Task: estimate the WC result for a (100)-oriented Pb3S2Se surface in Imm2, No. 44 (4.3 Å film).
Answer: electron affinity χ 3.16 eV

Q: What does LDA give for a (110)-oriented elpasolite Cs2KScCl6 surface in Fm-3m, No. 225 (7.8 Å film)?
A: The electron affinity χ is 2.65 eV.

Q: What does PBE give for the (001) surface of beta-Li2SO4 in P21/c (8.0 Å film)?
A: The electron affinity χ is 1.25 eV.

Task: estimate the HSE06@PBE result for a 2D sheet of ordered Sn0.75Ge0.25Se2 in P2/m, No. 10 (2 layers).
Answer: electron affinity χ 5.33 eV

Task: estimate the HSE06+D3(BJ) result for a (10-11)-oriented slab of Te (about 10 Å thick, with Se for the outermost Te) (remark: doubtful: the step to a band edge, which was taken from another method's bands, may not hold here).
Answer: electron affinity χ 4.75 eV

Task: estimate the PBEsol result for a (11-20)-oriented InAlAsSb surface in R3m, No. 160 (6.5 Å film).
Answer: electron affinity χ 4.77 eV

Task: estimate the PBEsol result for a (110)-oriented tetragonal AgGaS2 surface (8.2 Å film).
Answer: electron affinity χ 4.26 eV

Task: estimate the PBEsol+D3 result for the (110) surface of chalcopyrite CuGaS2 in I-42d (3.8 Å film).
Answer: electron affinity χ 3.34 eV

Q: What does HSE06 give for the (110) surface of zinc-blende SiGe in F-43m (3.9 Å film, hydrogen-capped)?
A: The electron affinity χ is 2.53 eV.

Task: estimate the HSE03 result for Ga incorporated on the Pt sublattice (next to 3 S and 3 Se) in a sheet of Pt4S4TeSe3 (8.33% Ga) (remark: doubtful: the cells may be in different spin or electronic states, so their differences needn't come from the stated change).
Answer: electron affinity χ 6.51 eV

Task: estimate the PBE result for a sheet of AlGa5Se3S3 (remark: doubtful).
Answer: electron affinity χ 3.61 eV

Task: estimate the HSE06 result for a 2D sheet of BAs in P63/mmc, No. 194 (2 layers).
Answer: electron affinity χ 4.62 eV

Q: What does PBE give for a (010)-oriented In3Al2As4Sb surface in Cm, No. 8 (8.5 Å film)?
A: The electron affinity χ is 3.98 eV.

Task: estimate the PBE result for a (10-11)-oriented ilmenite-type LiNbO3 surface in R-3, No. 148 (17.3 Å film).
Answer: electron affinity χ 3.71 eV
As measured, LiNbO3 (R3c) has an electron affinity of 1.5 eV.

Q: What does PBEsol give for a (010)-oriented Ge2SiN4 surface in P21/m, No. 11 (6.0 Å film)?
A: The electron affinity χ is 4.88 eV.

Task: estimate the HSEsol result for a (11-20)-oriented wurtzite BP surface (4.7 Å film).
Answer: electron affinity χ 5.36 eV

Task: estimate the HSE06@PBE result for a 2D sheet of ordered GaTe0.5Se0.5 in P3m1, No. 156 (2 layers).
Answer: electron affinity χ 3.66 eV

Task: estimate the PBE result for the (111) surface of cubic SrF2 in Fm-3m (6.8 Å film).
Answer: electron affinity χ 1.43 eV

Q: What does MS2 give for the (110) surface of LiAgCl2 in P4/mmm (10.7 Å film)?
A: The electron affinity χ is 3.32 eV.

Task: estimate the PBEsol result for a (010)-oriented ordered Hf0.5Zr0.5O2 surface in Pmmn, No. 59 (7.1 Å film).
Answer: electron affinity χ 2.37 eV

Task: estimate the PBEsol result for a (010)-oriented Pt2GeCO2 surface in Pc, No. 7 (10.8 Å film).
Answer: electron affinity χ 5.68 eV

Task: estimate the RPBE result for a (010)-oriented monoclinic HfO2 surface in P21/c, No. 14 (10.4 Å film).
Answer: electron affinity χ 1.85 eV
When HfO2 (phase not stated) is measured, the electron affinity is 2.7 eV.

Q: What does r²SCAN+D4 give for a sheet of BiSbTe3 in R3m (2 layers) (remark: doubtful)?
A: The electron affinity χ is 4.33 eV.

Task: estimate the vdW-DF-cx result for a 2D sheet of 1T-SnSe2 (3 layers).
Answer: electron affinity χ 5.40 eV
In experiments on SnSe2 (P-3m1), the electron affinity is 5.18 eV (n-type).